crystal; theory; result
Fm-3m Ag(100) on P4/nmm PrOBr(001); r2SCAN+rVV10; "closest atomic contact across the interface 3.19 Å; interfacial dipole energy 0.491 eV"
P6/mmm YSi2(10-10) on I-42d AgInS2(110), fit 4; r2SCAN+rVV10; "closest atomic contact across the interface 2.17 Å; interfacial dipole energy -0.0939 eV"
Fm-3m DyH2(110) grown on F-43m CdS(110); r2SCAN+rVV10; "closest atomic contact across the interface 2.57 Å; interfacial dipole energy -3.03 eV"
P3121 AlAsO4(0001) grown on Fd-3m Si(111); r2SCAN+rVV10; closest atomic contact across the interface 1.74 Å
Fm-3m Ag(100) grown on P4/nmm BaHBr(001); r2SCAN+rVV10; "closest atomic contact across the interface 3.08 Å; interfacial dipole energy 0.374 eV"
I4/mcm Ta2Si(101) on Pm-3m Ca3SnO(110); r2SCAN+rVV10; "closest atomic contact across the interface 2.88 Å; interfacial dipole energy 1.94 eV"
P42/mnm MoO2(100) grown on R-3m RbNdO2(0001); r2SCAN+rVV10; "closest atomic contact across the interface 2.79 Å; interfacial dipole energy 4.29 eV"
P6222 NbSi2(10-10) grown on P4/mmm K2PtCl4(111); r2SCAN+rVV10; "closest atomic contact across the interface 2.28 Å; interfacial dipole energy -0.606 eV"
Pm-3m RuAl(110) grown on Pnma MoO3(100); r2SCAN+rVV10; "closest atomic contact across the interface 1.81 Å; interfacial dipole energy -1.75 eV"
P6/mmm YSi2(10-10) grown on Fm-3m BaO(100); r2SCAN+rVV10; "closest atomic contact across the interface 1.84 Å; interfacial dipole energy 3.64 eV"
Pm-3n W(111) grown on R-3m Ba2NF(0001); r2SCAN+rVV10; "closest atomic contact across the interface 2.03 Å; interfacial dipole energy 1.86 eV"
Pbcn Mo2C(101) grown on I-42m Zr3GeO8(101); r2SCAN+rVV10; "closest atomic contact across the interface 2.02 Å; interfacial dipole energy 0.613 eV"
P4/mmm MnGa(001) grown on P-3m1 Sm2O2S(0001), coincidence cell 2; r2SCAN+rVV10; closest atomic contact across the interface 1.97 Å
P6/mmm NbAu2(11-20) grown on Pnnm FeP2(101); r2SCAN+rVV10; "closest atomic contact across the interface 2.39 Å; interfacial dipole energy 0.223 eV"
I41/amd Sn(100) grown on I4/mmm Ca2ZnN2(110); r2SCAN+rVV10; "closest atomic contact across the interface 2.33 Å; interfacial dipole energy 1.31 eV"
Fm-3m Au(111) grown on P-43m Cu3TaS4(110); r2SCAN+rVV10; closest atomic contact across the interface 2.52 Å